Simulation summary

When the reaction N-H* + Hf(NMe2)4 → N-Hf(NMe2)3* + HNMe2 (Hf(NMe2)4 = tetrakis(dimethylamido)hafnium) at a full inhibitor layer of butyltrihydroxysilane (bound by Si(nBu)(OH)3 + NH2* → SiC4H11O3* + NH3; 3.4 per nm²) on amorphous Si3N4 with 4.3 NH2 and 4.3 NH per nm² (1.16 nm² cell, gas at 10 Pa) is calculated with transition-state theory on rev-vdW-DF2//r2SCAN+rVV10 (remark: not checked against measurements; from a constrained structure, not a true saddle; its edge-sharing tetrahedra may be unusually reactive; one patch of a glass that a learned potential made; the final products' energy is unknown; the slab has a lower form; with estimated vibrations), the log10 of net reaction events per site per second at 150 °C, disregarding competing reactions is -84.7, the log10 of net reaction events per site per second at 250 °C, disregarding competing reactions is -69.8 and the log10 of net reaction events per site per second at 350 °C, disregarding competing reactions is -59.6. We ran transition-state theory on HSE06-D3(BJ)//r2SCAN+rVV10 on the reaction O-H* + Hf(NMe2)4 → O-Hf(NMe2)3* + HNMe2 (Hf(NMe2)4 = tetrakis(dimethylamido)hafnium) at a full inhibitor layer of tris(dimethylamino)(methyl)silane (bound by SiMe(NMe2)3 + H* → SiC5H15N2* + C2H7N; 1.4 per nm²) on amorphous SiO₂ surface with an OH density of 4.1 nm⁻² (lateral cell area 1.45 nm², under 10 Pa of gas) (remark: not checked against measurements; one patch of a glass that a learned potential made; the slab has a lower form; with estimated vibrations) and found that its log10 of net reaction events per site per second at 150 °C, disregarding competing reactions is -2.7, its log10 of net reaction events per site per second at 250 °C, disregarding competing reactions is -3.3 and its log10 of net reaction events per site per second at 350 °C, disregarding competing reactions is -3.6. We ran transition-state theory on HSE06-D3(BJ)//r2SCAN+rVV10 on the reaction HfCl4 → HfCl3* + Cl* on hydroxylated monoclinic ZrO₂ (-111) surface with a bridging OH density of 4.5 nm⁻² (lateral cell area 1.33 nm², under 10 Pa of gas) (remark: r2SCAN+rVV10 missed its lab check on sticking probabilities; an unconfirmed saddle; includes a rearrangement of the surface; the product can fall back, so it assumes a further step that takes 1 s; the product is barely a minimum; the saddle may be that of another motion; with estimated vibrations) and found that its log10 of net reaction events per site per second at 150 °C, disregarding competing reactions is -16.1, its log10 of net reaction events per site per second at 250 °C, disregarding competing reactions is -13.0, its log10 of net reaction events per site per second at 350 °C, disregarding competing reactions is -10.9 and its log10 of net reaction events per site per second at 450 °C, disregarding competing reactions is -9.4. We ran transition-state theory on rev-vdW-DF2//r2SCAN+rVV10 on the reaction [C2H5S]* + HfCp(NMe2)3 → NMe2* + [C2H5S]Hf(C5H5)(NMe2)2 (HfCp(NMe2)3 = (cyclopentadienyl)tris(dimethylamido)hafnium) at a full inhibitor layer of ethanethiol (bound by EtSH → C2H5S* + ½ H2; 6.3 per nm²), less one molecule per cell, on Ru (0001), bare (lateral cell area 1.57 nm², under 10 Pa of gas) (remark: not checked against measurements; from a constrained structure, not a true saddle; the final products' energy is unknown; with estimated vibrations) and found that its log10 of net reaction events per site per second at 150 °C, disregarding competing reactions is -53.9, its log10 of net reaction events per site per second at 250 °C, disregarding competing reactions is -45.0 and its log10 of net reaction events per site per second at 350 °C, disregarding competing reactions is -38.8. We ran transition-state theory on HSE06-D3(BJ)//r2SCAN+rVV10 on the reaction SiMe3(NMe2) → SiMe3* + NMe2* (SiMe3(NMe2) = (dimethylamino)trimethylsilane) on wurtzite CoO(0001) with 5.7 bridging OH per nm² (a model of cobalt's native oxide) (1.40 nm² cell, gas at 10 Pa) (remark: r2SCAN+rVV10 missed its lab check on sticking probabilities; a higher saddle may lie on the way; no saddle was found; the product can fall back, so it assumes a further step that takes 1 s; with estimated vibrations) and found that its log10 of net reaction events per site per second at 150 °C, disregarding competing reactions is -5.5, its log10 of net reaction events per site per second at 250 °C, disregarding competing reactions is -7.2, its log10 of net reaction events per site per second at 350 °C, disregarding competing reactions is -8.3 and its log10 of net reaction events per site per second at 450 °C, disregarding competing reactions is -9.1. When the reaction N-H* + Hf(OtBu)4 → N-Hf(OtBu)3* + tBuOH (Hf(OtBu)4 = tetrakis(tert-butoxo)hafnium) on AlN(0001), with NH2 on three in four of the top Al atoms and NH3 on the rest (1.00 nm² cell, gas at 10 Pa) is calculated with transition-state theory on HSE06-D3(BJ)//r2SCAN+rVV10 (remark: r2SCAN+rVV10 missed its lab check on sticking probabilities; crowded by its periodic images; the polar slab has an unscreened field), the log10 of net reaction events per site per second at 150 °C, disregarding competing reactions is -7.9, the log10 of net reaction events per site per second at 250 °C, disregarding competing reactions is -7.8, the log10 of net reaction events per site per second at 350 °C, disregarding competing reactions is -7.8 and the log10 of net reaction events per site per second at 450 °C, disregarding competing reactions is -7.7. We ran transition-state theory on HSE06-D3(BJ)//r2SCAN+rVV10 on the reaction C4H9S* + H2O → BuSH + OH* at a full inhibitor layer of butanethiol (bound by BuSH + OH* → C4H9S* + H2O; 2.7 per nm²) on amorphous TiO2 with 4.1 OH per nm² (1.46 nm² cell, gas at 10 Pa) (remark: r2SCAN+rVV10 missed its lab check on layers' densities and losses; one patch of a glass that a learned potential made; the loss may only thin the layer) and found that its log10 of net reaction events per site per second at 150 °C, disregarding competing reactions is 2.7, its log10 of net reaction events per site per second at 250 °C, disregarding competing reactions is 2.5, its log10 of net reaction events per site per second at 350 °C, disregarding competing reactions is 2.3 and its log10 of net reaction events per site per second at 450 °C, disregarding competing reactions is 2.1. We ran transition-state theory on optB88-vdW//r2SCAN+rVV10 on the reaction Mo(CO)6 → Mo(CO)5* + CO at a full inhibitor layer of pyridine (bound by pyridine → pyridine*; 0.9 per nm²) on amorphous Al₂O₃ surface with an OH density of 7.2 nm⁻² (lateral cell area 1.11 nm², under 10 Pa of gas) (remark: not checked against measurements; one patch of a glass that a learned potential made; the slab has a lower form; with estimated vibrations) and found that its log10 of net reaction events per site per second at 150 °C, disregarding competing reactions is -1.5, its log10 of net reaction events per site per second at 250 °C, disregarding competing reactions is -1.2 and its log10 of net reaction events per site per second at 350 °C, disregarding competing reactions is -1.1. We ran transition-state theory on ωB97M-V//r2SCAN+rVV10 on the reaction Hf(NO3)4 → Hf(NO3)3* + NO3* on a-WO₃ with 4.1 OH/nm² (W native oxide model) (lateral cell area 1.46 nm², under 10 Pa of gas) (remark: r2SCAN+rVV10 missed its lab check on sticking probabilities; one patch of a glass that a learned potential made; the product can fall back, so it assumes a further step that takes 1 s; the saddle covers only part of the step; with estimated vibrations) and found that its log10 of net reaction events per site per second at 150 °C, disregarding competing reactions is -3.0, its log10 of net reaction events per site per second at 250 °C, disregarding competing reactions is -4.6, its log10 of net reaction events per site per second at 350 °C, disregarding competing reactions is -6.2 and its log10 of net reaction events per site per second at 450 °C, disregarding competing reactions is -7.3. We ran transition-state theory on ωB97M-V//r2SCAN+rVV10 on the reaction [C2H5O]* + HfI4 → I* + [C2H5O]HfI3 at a full inhibitor layer of ethanol (bound by EtOH + OH* → C2H5O* + H2O; 5.9 per nm²) on amorphous HfO₂ surface with an OH density of 6.7 nm⁻² (lateral cell area 1.19 nm², under 10 Pa of gas) (remark: not checked against measurements; from a constrained structure, not a true saddle; in the adsorbed product the ligand only bridges to the surface; one patch of a glass that a learned potential made; other bonds change too; the products lie above the transition state; with estimated vibrations) and found that its log10 of net reaction events per site per second at 150 °C, disregarding competing reactions is 3.9, its log10 of net reaction events per site per second at 250 °C, disregarding competing reactions is 3.8 and its log10 of net reaction events per site per second at 350 °C, disregarding competing reactions is 3.8. When the reaction Ru(tmm)(CO)3 → Ru(CO)3* + tmm* (Ru(tmm)(CO)3 = tricarbonyl(trimethylenemethane)ruthenium) at a full inhibitor layer of hexanethiol (bound by HexSH → C6H13S* + ½ H2; 6.1 per nm²), less one molecule per cell, on Cu (111), bare (lateral cell area 1.48 nm², under 10 Pa of gas) is calculated with transition-state theory on rev-vdW-DF2//r2SCAN+rVV10 (remark: not checked against measurements; a surface atom is drawn up, over an unknown barrier; from a constrained structure, not a true saddle; the final products' energy is unknown; with estimated vibrations), the log10 of net reaction events per site per second at 150 °C, disregarding competing reactions is -45.0, the log10 of net reaction events per site per second at 250 °C, disregarding competing reactions is -36.5 and the log10 of net reaction events per site per second at 350 °C, disregarding competing reactions is -30.7. We ran transition-state theory on r2SCAN+rVV10 on the reaction SiMe3(NEt2) → SiMe3* + NEt2* (SiMe3(NEt2) = (diethylamino)trimethylsilane) on bare W(110) (1.13 nm² cell, gas at 10 Pa) (remark: this method missed its lab check on sticking probabilities; with estimated vibrations) and found that its log10 of net reaction events per site per second at 150 °C, disregarding competing reactions is 3.0, its log10 of net reaction events per site per second at 250 °C, disregarding competing reactions is 1.6, its log10 of net reaction events per site per second at 350 °C, disregarding competing reactions is 0.7 and its log10 of net reaction events per site per second at 450 °C, disregarding competing reactions is 0.0. When the reaction O-H* + Mo(C6H6)2 → O-Mo(C6H6)(C6H6·H)* on Cu₂O(100) surface bearing 5.6 bridging OH groups per nm², representing the native oxide of copper (lateral cell area 1.43 nm², under 10 Pa of gas) is calculated with transition-state theory on rev-vdW-DF2//r2SCAN+rVV10 (remark: this method missed its lab check on sticking probabilities; a lower path may exist; a structure isn't fully relaxed; the product can fall back, so it assumes a further step that takes 1 s; with estimated vibrations), the log10 of net reaction events per site per second at 150 °C, disregarding competing reactions is -14.5, the log10 of net reaction events per site per second at 250 °C, disregarding competing reactions is -14.0, the log10 of net reaction events per site per second at 350 °C, disregarding competing reactions is -13.7 and the log10 of net reaction events per site per second at 450 °C, disregarding competing reactions is -13.5. We ran transition-state theory on r2SCAN+rVV10 on the reaction C2H5S* + H2 → EtSH + H* at a full inhibitor layer of ethanethiol (bound by EtSH → C2H5S* + ½ H2; 5.9 per nm²) on bare Mo(110) (1.54 nm² cell, gas at 10 Pa) (remark: this method missed its lab check on layers' densities and losses; a higher saddle may lie on the way; an unconfirmed saddle; the loss may only thin the layer; with estimated vibrations) and found that its log10 of net reaction events per site per second at 150 °C, disregarding competing reactions is -11.3, its log10 of net reaction events per site per second at 250 °C, disregarding competing reactions is -7.6, its log10 of net reaction events per site per second at 350 °C, disregarding competing reactions is -5.3 and its log10 of net reaction events per site per second at 450 °C, disregarding competing reactions is -3.7. We ran transition-state theory on rev-vdW-DF2//r2SCAN+rVV10 on the reaction EtSH → SH* + C2H5* (EtSH = ethanethiol) on clean TiN(100) (lateral cell area 1.16 nm², under 10 Pa of gas) (remark: this method missed its lab check on sticking probabilities; a lower path may exist; the product can fall back, so it assumes a further step that takes 1 s; with estimated vibrations) and found that its log10 of net reaction events per site per second at 150 °C, disregarding competing reactions is -2.6, its log10 of net reaction events per site per second at 250 °C, disregarding competing reactions is -2.9, its log10 of net reaction events per site per second at 350 °C, disregarding competing reactions is -4.4 and its log10 of net reaction events per site per second at 450 °C, disregarding competing reactions is -5.5. When the reaction O-H* + HfCl4 → O-HfCl3* + HCl at a full inhibitor layer of bis(dimethylamino)dimethylsilane (bound by SiMe2(NMe2)2 + H* → SiC4H12N* + C2H7N; 3.1 per nm²), less one molecule per cell, on amorphous Ta₂O₅ surface with an OH density of 4.7 nm⁻² (lateral cell area 1.27 nm², under 10 Pa of gas) is calculated with transition-state theory on optB88-vdW//r2SCAN+rVV10 (remark: not checked against measurements; one patch of a glass that a learned potential made; other bonds change too; the slab has a lower form; with estimated vibrations), the log10 of net reaction events per site per second at 150 °C, disregarding competing reactions is 3.9, the log10 of net reaction events per site per second at 250 °C, disregarding competing reactions is 3.3 and the log10 of net reaction events per site per second at 350 °C, disregarding competing reactions is 2.7.